A slab model of the (110) surface of In$_4$MgSr$_5$ (~9 Å thick) was studied in MS1, where its density of states within about 0.2 eV of the Fermi energy equals 0.800 states/eV per atom.

Within hybrid DFT (HSE06), the (11-20) facet of Ni$_2$CoFe (space group P-3m1) (4.9 Å thick film) (remark: doubtful: the run may have ended in a false, metastable or unconverged electronic or spin state) is found to have a density of states within about 0.2 eV of the Fermi energy of 0.152 states/eV per atom and a spin polarization around the Fermi energy of 61.25 %.

Within DFT (r2SCAN), the (110) facet of Cu$_5$Au$_4$Ni (space group P4/mmm) (4.1 Å thick film) is found to have a density of states within about 0.2 eV of the Fermi energy of 0.556 states/eV per atom.

The (001) facet of Ni$_2$Mo (space group I4/mmm) (21.5 Å thick film) was studied in vdW-DF3-opt1, where its density of states within about 0.2 eV of the Fermi energy equals 1.024 states/eV per atom.

Within HLE17, NiCu (space group I41/amd) is found to have a density of states within about 0.2 eV of the Fermi energy of 0.684 states/eV per atom and a ⟨v$_F$⟩ of 2.551 10⁵ m/s.

The (110) facet of SnZnCa (space group F-43m) (11.7 Å thick film) was studied in r2SCAN+D3(BJ)-ATM, where its density of states within about 0.2 eV of the Fermi energy equals 0.147 states/eV per atom.

An ultrathin sheet of Sn$_2$TaZrSe$_8$ (space group P2/m) (2-layer slab) was studied in r2SCAN+D3(BJ) (remark: doubtful: the cells may differ in a second way, such as a distortion that only some of them made, so their differences needn't come from the stated change), where its density of states within about 0.2 eV of the Fermi energy equals 0.150 states/eV per atom.

The (0001) facet of SnCu$_3$ (space group P6$_3$/mmc) (4.2 Å thick film) was studied in DFT-LDA, where its density of states within about 0.2 eV of the Fermi energy equals 0.501 states/eV per atom.

The (010) facet of Ag$_2$AuPt (space group C2/m) (7.1 Å thick film) was studied in DFT (PBEsol) (remark: doubtful), where its density of states within about 0.2 eV of the Fermi energy equals 0.358 states/eV per atom.

The (010) facet of Sr$_6$GeN$_2$ (space group C2/m) (7.9 Å thick film) was studied in r2SCAN+D3(BJ), where its density of states within about 0.2 eV of the Fermi energy equals 0.526 states/eV per atom.

The (10-10) facet of CrHfP (space group P-62m) (17.0 Å thick film) was studied in DFT (PBEsol), where its density of states within about 0.2 eV of the Fermi energy equals 0.673 states/eV per atom, its spin polarization around the Fermi energy equals -11.94 % and its largest local magnetic moment (spin contribution) equals 1.803 Bohr magnetons.

The (11-20) facet of Pd$_2$Co$_5$Fe (space group P3m1) (5.1 Å thick film) was studied in hybrid DFT (HSE06) (remark: doubtful: the cells may be in different spin or electronic states, so their differences needn't come from the stated change), where its density of states within about 0.2 eV of the Fermi energy equals 0.159 states/eV per atom, its spin polarization around the Fermi energy equals 22.78 % and its largest local magnetic moment (spin contribution) equals 3.350 Bohr magnetons.

Within DFT (r2SCAN), the (010) facet of Mo$_5$Sc (space group Cmmm) (9.6 Å thick film) is found to have a density of states within about 0.2 eV of the Fermi energy of 1.450 states/eV per atom.

The (110) facet of CuPt$_2$Mo (space group P4/mmm) (5.8 Å thick film) was studied in HISS, where its density of states within about 0.2 eV of the Fermi energy equals 0.381 states/eV per atom.

A (0001) film of V3Ru2Fe2 (about 12 Å thick (on the ordered crystal's own axes), with Co for the outermost Fe) was studied in DFT (r2SCAN) (remark: doubtful), where its density of states within about 0.2 eV of the Fermi energy equals 0.455 states/eV per atom, its spin polarization around the Fermi energy equals -10.32 % and its largest local magnetic moment (spin contribution) equals 2.674 Bohr magnetons.

The (100) facet of VHfGe (space group P4/nmm) (11.0 Å thick film) was studied in hybrid DFT (HSE06), where its density of states within about 0.2 eV of the Fermi energy equals 0.454 states/eV per atom.

Within DFT (r2SCAN), the (110) surface of HfZr4C4N (space group I4/mmm) (4.6 Å film) is found to have a density of states within about 0.2 eV of the Fermi energy of 0.262 states/eV per atom.

The (110) facet of BiMg$_8$ (space group I4/mmm) (13.7 Å thick film) was studied in DFT (PBEsol), where its density of states within about 0.2 eV of the Fermi energy equals 0.511 states/eV per atom.

A slab model of the (110) surface of InPdPtY (~12 Å thick, outermost In replaced by Cd) was studied in HISS, where its density of states within about 0.2 eV of the Fermi energy equals 0.414 states/eV per atom.

The (101) facet of ThCr2Si2-type Rh$_2$BaAs$_2$ (space group I4/mmm) (3.8 Å thick film) was studied in WC, where its density of states within about 0.2 eV of the Fermi energy equals 1.140 states/eV per atom.

Within DFT (PBEsol), the (11-20) facet of Ta$_3$TiC$_2$Sn$_2$ (space group P3m1) (4.8 Å thick film) is found to have a density of states within about 0.2 eV of the Fermi energy of 0.492 states/eV per atom.

The (10-10) surface of ZrRh3Ge2 (space group P63/mmc) (11.0 Å film) was studied in DFT-LDA, where its density of states within about 0.2 eV of the Fermi energy equals 0.472 states/eV per atom.

The (001) facet of Ga$_2$IrSc (space group P2$_1$/m) (4.8 Å thick film) was studied in DFT (r2SCAN), where its density of states within about 0.2 eV of the Fermi energy equals 0.622 states/eV per atom.

Within hybrid DFT (HSE06), the (110) facet of CuIrHfSc (space group F-43m) (4.5 Å thick film) is found to have a density of states within about 0.2 eV of the Fermi energy of 0.802 states/eV per atom.